With r2SCAN+rVV10, we obtain for a short-circuited Al(111)/wurtzite AlN(0001)/Al(111) capacitor (tFE = 8 cation layers, Al (fcc) strained to the FE, abrupt interfaces, single domain, P pointing toward higher layer numbers) (remark: not checked against measurements; an electrode reconstructed) a polar cation–anion off-centring along the film normal in cation layer 1 of 0.58 Å, a polar cation–anion off-centring along the film normal in cation layer 2 of 0.59 Å, a polar cation–anion off-centring along the film normal in cation layer 3 of 0.59 Å, a polar cation–anion off-centring along the film normal in cation layer 4 of 0.59 Å, a polar cation–anion off-centring along the film normal in cation layer 5 of 0.59 Å and a polar cation–anion off-centring along the film normal in cation layer 6 of 0.59 Å.
With HSE06-D3(BJ)//r2SCAN+rVV10 with a CCSD(T) cluster correction, we obtain for the etch step (*O)3SiBr + H2O(g) → (*O)3Si(OH) + HBr(g) (H2O replacing Br) on α-cristobalite SiO2(101) surface with 4.9 single silanols/nm² (1.63 nm² surface cell) (remark: r2SCAN+rVV10 missed its lab check on barriers; a higher saddle may lie on the way) an intrinsic activation barrier (referenced to the adsorbed reactants) of 1.10 eV, a ΔETS vs. isolated reactants of 0.51 eV and an Ea,rev (from adsorbed products) of 1.06 eV.
With transition-state theory on rev-vdW-DF2//r2SCAN+rVV10, we obtain for MoCl5 adsorbed on a full inhibitor layer of acetylacetone (enol) (bound by Hacac + NH2* → C5H7O2* + NH3; 3.4 per nm²) on a-Si3N4 with 4.3 NH2/nm² and 4.3 NH/nm² (1.16 nm² supercell) (remark: not checked against measurements; one patch of a glass that a learned potential made; the slab has a lower form; with estimated vibrations) an Arrhenius Ea for molecular desorption at 400 °C of 1.30 eV, a log10 of the molecular desorption rate constant in s⁻¹ at 250 °C of 6.6, a log10 of the molecular desorption rate constant in s⁻¹ at 400 °C of 9.4 and a log10 of the molecular desorption rate constant in s⁻¹ at 550 °C of 11.1.
With r2SCAN+rVV10//rev-vdW-DF2, we obtain for the bond scission of adsorbed CCHCHCHCCC that gives CCCHCHCCC* and H* on molybdenum (110) (remark: not checked against measurements) a ΔrE for separately adsorbed species of -0.63 eV.
With r2SCAN-D4/SMD//B3LYP-D4 with no outer waters, we obtain for the aqueous conversion of [Hg(C6H5N3)(OH)(H2O)2]⁺ (distorted seesaw, singlet, ligand bound by 1 ring N, protonated at ring N) to [Hg(C6H5N3)(OH)]⁺ (linear, singlet, ligand bound by 1 ring N, protonated at ring N) (balanced by liquid water; ligand, in any protonation state: benzotriazole) (remark: not checked against measurements) a ΔG° at 25 °C of -8.8 kJ mol⁻¹.
With r2SCAN with HSE06 band edges, we obtain for a gold interstitial defect in α-alumina (using elemental reference phases for the atomic chemical potentials) (remark: a lower state may be missing; the guest may have taken a host atom's site; not checked against measurements) a defect formation energy E^f for a mid-gap Fermi level of 11.24 eV and a ground-state defect charge for EF − EV = Eg/2 of 1 e.
With LAK on r2SCAN geometries, we obtain for an In atom (bonded to 6 O; 3.37 Å from the defect) at interstitial H (charge -1; as H on metal; nearest metals Ga at 1.6 Å, In at 2.1 Å, In at 2.7 Å, Zn at 3.3 Å and In at 3.4 Å) in a-InGaZnO4 (remark: such values missed their lab check, which had only other elements; a learned potential made the glass; usually not the lowest form at this charge) a ¹¹⁵In NQCC (C_Q) of 121 MHz.
Calculations on O at the asymmetric 86° grain boundary (8 -9 1 5)/(4 -3 -1 -15) in hcp Ru (lowest arrangement found, 7.72 solute atoms per nm²) with PBEsol + Landauer transport (remark: the same calculation in r2SCAN missed its lab check on pure metals' clean boundaries; the solute changed the boundary's structure; a lower structure may exist) yield an additional specific resistance due to the solute of 0.162 fΩ m², a specific resistance (resistance × area) of 0.977 fΩ m², a mean electron reflection probability for incidence from the (8 -9 1 5) grain of 58.8 %, a mean electron reflection probability for incidence from the (4 -3 -1 -15) grain of 64.1 % and an areal Landauer conductance of 0.6290 ×10¹⁵ S/m².
Calculations on the reaction 5 [AlH(CH3)2]2(g) + TiI4(g) → TiAl2(s) + 4 Al(CH3)3(g) + 4 Al(CH3)2I(g) + 5 H2(g) with ωB97M(2) with measured sublimation enthalpies and rev-vdW-DF2's formation energy of the solid (remark: the same calculation in ωB97M-V missed its lab check) yield a ΔHr at 298 K of 1.58 eV.
With optB88-vdW//rev-vdW-DF2, we obtain for the SiI3/TiSi(210) adsorption system (Si-terminated surface, crystal axes chosen so that b < c < a) (remark: the same calculation in rev-vdW-DF2 missed its lab check; an adsorbate has partly split; some starts fell apart, so it may be short-lived) a formation energy (gas-phase references: HI, SiH4, H2) of -4.40 eV.
Calculations on polar o-ZrO2 with 3.12% of the cations replaced by Ce (unstressed, one Zr31CeO64 special quasi-random structure, single-domain, long axis labelled 1, positive 3 along the polarization relative to the fluorite parent phase) with r2SCAN+rVV10 (remark: not checked against measurements) yield a second-order elastic constant C11 of 371 GPa, a second-order elastic constant C22 of 385 GPa, a second-order elastic constant C33 of 371 GPa, a second-order elastic constant C23 of 127 GPa, a second-order elastic constant C13 of 111 GPa and a second-order elastic constant C12 of 147 GPa.
With optB88-vdW on rev-vdW-DF2 geometries, we obtain for an ordered monolayer of the phosphonic acid C10H6F17O3P (R-PO(OH)2 → RPO3H* + ½ H2, R = 1H,1H,2H,2H-perfluorodecyl) on pristine (111) facet of Au (coverage 3.43 molecules nm⁻², 1 per surface cell) (remark: this kind of calculation missed its lab check; such changes were mostly too negative; noisy by about 0.05 eV; without the herringbone reconstruction) a ΔWF upon coating of 0.90 eV.